First-principles data

compound  symmetry  theory  remark  result
Ba2SrRe2O8  R-3m  r2SCAN meta-GGA  not the ground state  hole eff. mass (directional harmonic avg.) 2.048 m₀; max. Γ phonon freq. (computed cell) 864.4 1/cm
BaSrRhNiO6  F-43m, cubic  PET-OMat-S (machine-learned potential)  -  volume per atom 13.0 Å3/atom
CaSc2TiO6  R3  MACE-MPA-0 (machine-learned potential)  -  lowest zone-center optical phonon frequency (negative if imaginary) 158.6 1/cm
ordered NaCaAs0.25P0.75  P-43m, cubic  PET-OMAD-S (machine-learned potential)  -  shear sound speed (polycrystalline) 3.034 km/s; θD^el 340.8 K